Simulation summary

Ni3Fe [Pmmn] was studied in SevenNet-l3i5 (machine-learned potential), where its formation energy equals -0.09 eV/atom.
Within r2SCAN+rVV10, In8Se5S3 [Cm] (remark: doubtful: it includes the strain energy of another functional's geometry) is found to have a formation energy of -0.68 eV/atom.
Within PBEsol, BiScO3 (bismuth scandate) [R-3c] is found to have a formation energy of -2.39 eV/atom.
Within PET-OMAD-S (machine-learned potential), SnGe2Te3 [Cm] is found to have a formation energy of -0.16 eV/atom.
Within MACE-MPA-0 (machine-learned potential), Nb3VC3Si [P3m1] is found to have a formation energy of -0.53 eV/atom.
Within MACE-MPA-0 (machine-learned potential), Ti4InAlC2 [P-6m2] is found to have a formation energy of -0.73 eV/atom.
Within PBE+D3(BJ), MgCdSn2O4 [Pm] is found to have a formation energy of -1.50 eV/atom.
LuVO3 [Pm-3m] was studied in PBEsol, where its formation energy equals -2.65 eV/atom.
Within PBEsol, InGa5N2As4 [Pm] is found to have a formation energy of -0.14 eV/atom.
Ge2ZrNbO6 [Pmm2] was studied in PBEsol, where its formation energy equals -2.12 eV/atom.
Within PBE, YAl2N3 [Immm] is found to have a formation energy of -1.32 eV/atom.
Zr2O3Se [Pmm2] was studied in SevenNet-0+D3(BJ) (machine-learned potential), where its formation energy equals -2.71 eV/atom.